Computed values

* Sr2MnZnO2Se2 in Cm: DFT-PBEsol (remark: doubtful) hole effective mass m<sub>h</sub>* harmonically averaged over directions 3.170 m₀
* ordered CsSnP<sub>0.5</sub>Sb<sub>0.5</sub> in No. 156: DFT (LDA) hole effective mass m<sub>h</sub>* harmonically averaged over directions 0.295 m₀
* Se5 Tl2 in No. 87: MS-PBEl hole effective mass m<sub>h</sub>* harmonically averaged over directions 0.802 m₀
* Cd4 Mg2 S1 Se1 Te4 in No. 8: MS-PBEl hole effective mass m<sub>h</sub>* harmonically averaged over directions 0.263 m₀, mixing energy relative to MgCd<sub>2</sub>STe<sub>2</sub> and MgCd<sub>2</sub>SeTe<sub>2</sub> in the P3m1 structure -0.793 meV atom⁻¹
* B1 Ga3 P4 in No. 25: DFT-PBEsol hole effective mass m<sub>h</sub>* harmonically averaged over directions 0.234 m₀, Hill shear modulus 64.96 GPa, modulus of elasticity (Hill average) 159.5 GPa, ν (Hill average) 0.228, empirical-model Hv 9.809 GPa
* ordered MgS<sub>0.2</sub>Te<sub>0.8</sub> in No. 119: DFT (r2SCAN) hole effective mass m<sub>h</sub>* harmonically averaged over directions 0.530 m₀, Hill shear modulus 14.73 GPa, modulus of elasticity (Hill average) 39.48 GPa, stiffness matrix element C11 66.81 GPa, stiffness matrix element C12 24.68 GPa
* Sc2InAl3N6 in Pm: r2SCAN+D3(BJ)-ATM hole effective mass m<sub>h</sub>* harmonically averaged over directions 0.550 m₀
* Be1 Se1 Te3 Zn3 in No. 25: DFT (r2SCAN) (remark: doubtful) hole effective mass m<sub>h</sub>* harmonically averaged over directions 0.436 m₀
* Ag1 Mg1 O4 V1 in No. 82: MN15-L hole effective mass m<sub>h</sub>* harmonically averaged over directions 2.163 m₀
* Au1 Li5 O2 Te1 in No. 123: DFT-PBEsol (remark: doubtful) hole effective mass m<sub>h</sub>* harmonically averaged over directions 0.413 m₀
* As1 N4 O4 Sb3 in No. 1: DFT (r2SCAN) hole effective mass m<sub>h</sub>* harmonically averaged over directions 2.473 m₀, highest Gamma-point phonon wavenumber of the calculated cell 932.0 cm^-1, mixing energy relative to SbNO and AsNO in the Cc structure -0.604 meV atom⁻¹
* LiInS<sub>2</sub> (lithium thioindate) in No. 140: AM05 hole effective mass m<sub>h</sub>* harmonically averaged over directions 0.703 m₀
* Se4 Sn1 Zr1 in No. 82: DFT-PBEsol (remark: doubtful) hole effective mass m<sub>h</sub>* harmonically averaged over directions 0.652 m₀
* Ca1 Rb2 S4 Th1 in No. 10: DFT (r2SCAN) hole effective mass m<sub>h</sub>* harmonically averaged over directions 1.253 m₀
* BiSb3P4Se4 in P1: rVV10 (remark: doubtful) hole effective mass m<sub>h</sub>* harmonically averaged over directions 0.588 m₀
* Cu2 Mg1 Se4 Sn1 in No. 82: DFT (r2SCAN) (remark: doubtful: the gap is so narrow that the bands may be inverted) hole effective mass m<sub>h</sub>* harmonically averaged over directions 0.222 m₀